Simulation summary

Compound & Space group & Case & Theory & Remark & Result & experiment \\
\hline
Sr2PdPtSb2 & Pc & - & SOGGA & - & mean density of states in a window of roughly ±0.4 eV centred on E_F 0.423 states/eV per atom & - \\
L13 Pt3Cu & - & - & LDA & - & mean density of states in a window of roughly ±0.2 eV centred on E_F 0.785 states/eV per atom; Fermi velocity averaged over the Fermi surface 5.248 10⁵ m/s & - \\
ScPdCoIn & F-43m & - & WC & - & mean density of states in a window of roughly ±0.2 eV centred on E_F 0.524 states/eV per atom; Fermi velocity averaged over the Fermi surface 4.285 10⁵ m/s; spin polarisation near the Fermi level 2.54 %; largest on-site spin moment 0.960 μB & - \\
K2PbSe2O8 & R-3m & (11-20) biaxial strain, ε = -0.8% & PET-OMat-S+D3(BJ) (machine-learned potential) & - & E_strain 0.513 meV per atom; average in-plane stress (σ_xx + σ_yy)/2 (tensile > 0) -0.671 GPa & - \\
BaSiP2O8 & C2/m & - & MACE-MPA-0 (machine-learned potential) & without LO-TO splitting & maximum zone-center phonon frequency (no LO-TO splitting) 1135 cm^-1 & - \\
SrN3Cl & P21/m & - & B3LYP+SOC & - & atomic volume 18 Å³ per atom & - \\
BaBiO2Br & I4mm & lattice fixed to that of BaBiO2I & WC & - & calculated direct band gap 1.954 eV & - \\
Sc3YAl8 & P3m1 & - & vdW-DF-C09 & doubtful: it includes the strain energy of another functional's geometry & E_form -0.5 eV per atom & - \\
K2SnZn2Te4 & C2/m & - & LDA & doubtful & conduction-band effective mass 0.44 mₑ & - \\
Li2MgZnAs2 & P-4m2 & superlattice period 2 + 2 & r2SCAN & - & directionally averaged lattice thermal conductivity κ_L at 300 K 5.091 W m-1 K-1; 300 K lattice thermal conductivity (LTC) transverse to the c axis 5.726 W m-1 K-1; c-axis component of the lattice thermal conductivity tensor at 300 K 3.821 W m-1 K-1; isotopically pure lattice thermal conductivity κ_pure at 300 K, averaged over x, y and z 5.241 W m-1 K-1 & - \\
PNO & Cc & (001) biaxial strain, ε = +3% & revTPSS & - & calculated direct band gap 5.514 eV & - \\
AgGaSeTe & Cc & - & HSE06 & - & E_form -0.5 eV per atom & - \\
Cu2SiS3 & Cmc21 & -3% biaxial strain in the (001) plane, other dimensions held & mTASK & - & calculated energy gap 2.1 eV & unstrained Cu2SiS3 (phase not stated): band gap 2.56 eV \\
CdZn4Se2Te3 & R3m & +1% uniaxial strain along [1-100] & r2SCAN & - & E_strain 0.533 meV per atom; uniaxial stress (tension positive) 0.621 GPa & - \\
Hf2Sn & P63/mmc & - & optB88-vdW & doubtful & mean density of states in a window of roughly ±0.2 eV centred on E_F 0.439 states/eV per atom & - \\
Y6Al2O & Fm-3m & - & PBEsol & without LO-TO splitting & maximum zone-center phonon frequency (no LO-TO splitting) 386 cm^-1 & - \\